DFT results

AuAlH4 (gold aluminum hydride) [Cmmm]
functional: r2SCAN+rVV10
density of states within about 0.2 eV of the Fermi level: 0.008 states/eV per atom

Nb-Co compound NbCo [Pm-3m]
functional: DFT-PBE
density of states within about 0.2 eV of the Fermi level: 0.669 states/eV per atom
mean Fermi velocity: 3.923 10⁵ m/s
spin polarisation near the Fermi level: 23.43 %
largest spin moment on one atom: 1.455 μB

tetragonal LaC2 [I4/mmm], at 6 GPa
functional: r2SCAN+D4
density of states within about 0.2 eV of the Fermi level: 0.305 states/eV per atom
mean Fermi velocity: 7.913 10⁵ m/s

Pt4GeSi3 [Pm], under biaxial strain of +2.4% in the (100) plane, other dimensions fixed
functional: DFT-PBE
density of states within about 0.2 eV of the Fermi level: 0.279 states/eV per atom
energy relative to the unstrained cell: 19.03 meV/atom
mean in-plane stress, positive in tension: 7.593 GPa

Ba2TiTaO6 [P4/mmm], +0.8% uniaxial strain along [001]
functional: DFT (r2SCAN)
density of states within about 0.2 eV of the Fermi level: 0.236 states/eV per atom
energy relative to the unstrained cell: 0.605 meV/atom
uniaxial stress, positive in tension: 1.981 GPa

L21 TiRu2Al
functional: DFT-PBEsol
density of states within about 0.2 eV of the Fermi level: 0.884 states/eV per atom
mean Fermi velocity: 3.373 10⁵ m/s
Drude plasma energy (mean over directions): 4.916 eV
resistivity times mean free path, ρλ (mean over directions): 8.020 10⁻¹⁶ Ω m²

delta-AuSn, ε_[11-20] = -1%, uniaxial
functional: DFT (r2SCAN)
density of states within about 0.2 eV of the Fermi level: 0.311 states/eV per atom
mean Fermi velocity: 11.88 10⁵ m/s
energy relative to the unstrained cell: 0.059 meV/atom
uniaxial stress, positive in tension: -0.232 GPa

Cs2AuPBr6 [P4/mmm], fixed Cs2AuPI6 cell
functional: PBEsol+D3(BJ)
remark: doubtful: the k-mesh, or the interpolation on it, may be too coarse
density of states within about 0.2 eV of the Fermi level: 0.189 states/eV per atom

CoPt2NiGe4 (cobalt platinum nickel germanide) [Pm], ε_[100] = -1.6%, uniaxial
functional: DFT (r2SCAN)
density of states within about 0.2 eV of the Fermi level: 0.380 states/eV per atom
energy relative to the unstrained cell: 2.003 meV/atom
uniaxial stress, positive in tension: -2.345 GPa

Ga3AsSb2 [P3m1], ε_[1-100] = +2.4%, uniaxial
functional: DFT (LDA)
density of states within about 0.2 eV of the Fermi level: 0.031 states/eV per atom
energy relative to the unstrained cell: 4.117 meV/atom
uniaxial stress, positive in tension: 2.139 GPa

Fe2SeTe [P4mm], under biaxial strain of -3.6% in the (001) plane, other dimensions fixed
functional: rev-vdW-DF2
density of states within about 0.2 eV of the Fermi level: 0.681 states/eV per atom
mean Fermi velocity: 3.005 10⁵ m/s
spin polarisation near the Fermi level: -0.44 %
largest spin moment on one atom: 1.820 μB
energy relative to the unstrained cell: 32.57 meV/atom
mean in-plane stress, positive in tension: -8.187 GPa

Mn-Hg-Pb compound Mn4HgPb [P-6m2], +1.2% (10-10) biaxial strain
functional: WC
density of states within about 0.2 eV of the Fermi level: 0.899 states/eV per atom
spin polarisation near the Fermi level: 15.91 %
largest spin moment on one atom: 3.435 μB

W-Mo compound WMo2 [P-3m1]
functional: DFT-PBE
density of states within about 0.2 eV of the Fermi level: 0.552 states/eV per atom
mean Fermi velocity: 7.647 10⁵ m/s

La-Rh compound LaRh5 [P6/mmm], fixed LaCo5 cell
functional: LAK
density of states within about 0.2 eV of the Fermi level: 0.802 states/eV per atom

Ni-Fe compound NiFe [P-6m2], [1-100]–[0001] shear strain: +4.5%
functional: DFT-PBE
density of states within about 0.2 eV of the Fermi level: 0.896 states/eV per atom
mean Fermi velocity: 3.235 10⁵ m/s
spin polarisation near the Fermi level: -46.19 %
largest spin moment on one atom: 2.441 μB
expt.: unstrained Fe0.5Ni0.5 (alloy, Fm-3m): ordered moment = 2.54 μB (single crystal, for Fe, 300 K, disordered, neutron scattering)

BaRhAgAs2 (barium rhodium silver arsenide) [I-4m2], +3% (001) biaxial strain
functional: SCAN
density of states within about 0.2 eV of the Fermi level: 0.546 states/eV per atom